[r2SCAN+rVV10] Ba5ScS6 (C2/m): states at the Fermi level = 0.23 per eV per atom
[r2SCAN+U] Na2Ba3Cr4F20 (P21/c): hole mass (at 3° from c) = 25 m_e
[DFT-r2SCAN] Zr2CoBi (P21/m): nearest neighbours (Zr–Co) = 2.60 Å, nearest neighbours (Co–Bi) = 2.74 Å
[DFT-HSE06] AuGaBrCl3 (P1): computed least direct gap = 4.71 eV, computed band gap with spin-orbit coupling = 3.60 eV, computed least direct gap with spin-orbit coupling = 4.50 eV
[DFT-r2SCAN] Sr2YPt4Ge3 (P-4m2): interband ε2 (3 eV) = 11, interband ε2 (5 eV) = 6.8
[r2SCAN+U] NpMo2O6 (P42/mnm): volume = 12.7 Å³ per atom
[r2SCAN+rVV10] InRuI6 (C2): band centre from the valence band top (filled shells, I 5p) = -2.35 eV
[DFT-r2SCAN] ZrWAl (Imma): permittivity at 633 nm (ε1) = -4.5, permittivity at 633 nm (ε2) = 24
[DFT-r2SCAN] V2Fe3Ge (P63/mmc): permittivity at 633 nm (ε1) = 2.6, permittivity at 633 nm (ε2) = 23
[DFT-r2SCAN] YGa2Ge (P4/mmm): volume = 19.4 Å³ per atom
[DFT-r2SCAN] Hf4NiSi (P4/mcc): volume = 18.2 Å³ per atom
[r2SCAN+rVV10] H2I3 (Fdd2): field gradient Vzz (H) = 3.23 ×10²¹ V/m², field gradient's asymmetry (H) = 0.00, quadrupole coupling size (H) = 0.223 MHz, highest NQR line (H) = 0.167 MHz